Computed values

According to HSE06, the monoclinic W4B3(010) surface (C2/m) (7.7 Å thick film) has an average DOS within approximately ±0.2 eV of the Fermi level of 0.416 states/eV per atom. At the N12 level, the monoclinic BaCuSn(010) surface (C2/m) (4.4 Å thick film) shows an average DOS within approximately ±0.2 eV of the Fermi level of 0.642 states/eV per atom. According to r2SCAN, the (110) surface of FeZn (P4/mmm) (10.7 Å film) has an average DOS within approximately ±0.2 eV of the Fermi level of 0.591 states/eV per atom, an electron spin polarization in an energy window around EF of -48.09 % and a maximum spin magnetic moment on a single atom of 2.940 μB. At the HSE06 level, the tetragonal TiCoNiZn(100) surface (I-4m2) (5.8 Å thick film) shows an average DOS within approximately ±0.2 eV of the Fermi level of 0.562 states/eV per atom. According to HSE06, the (100) surface of NiSnSb (Pmn21) (10.3 Å film) has an average DOS within approximately ±0.2 eV of the Fermi level of 0.419 states/eV per atom. According to r2SCAN+SOC, the monoclinic Ta4In(100) surface (C2/m) (20.3 Å thick film) has an average DOS within approximately ±0.2 eV of the Fermi level of 0.992 states/eV per atom. At the MS0 level, the orthorhombic Hf3CSb(100) surface (Cmcm) (7.0 Å thick film) shows an average DOS within approximately ±0.2 eV of the Fermi level of 0.668 states/eV per atom. At the HSE06 level, BaLaNi2As2 (P-3m1) shows an average DOS within approximately ±0.2 eV of the Fermi level of 0.261 states/eV per atom.